First-principles data

Formula & Space group & System & Functional & Remark & Surface energy [J/m2] \\
\hline
SnCd2Se2Te & P-3m1 & (11-20) surface, 8.3 Å film & LDA & doubtful: it includes the strain energy of another functional's geometry & 0.48 \\